DFT results

Within transition-state theory on optB88-vdW//r2SCAN+rVV10 (no better than guessing on published processes), the initial uptake of MoCl5 after the inhibitor ethanol (100 Pa; a layer with a one-molecule gap in each cell wherever it stays) on Cu2O(100) with 5.6 bridging OH per nm² (a model of copper's native oxide) versus amorphous SiO2 with 4.1 OH per nm² (precursor at 10 Pa) (remark: r2SCAN+rVV10 missed its lab check on sticking probabilities; first steps on ideal surfaces, not a film's selectivity; one patch of a glass that a learned potential made; the slab has a lower form; this approach missed its lab check on selectivity; uptake on oxidised Cu is rough) is found to have a log₁₀(r(oxidised Cu)/r(SiO2)), T = 250 °C of 0.0.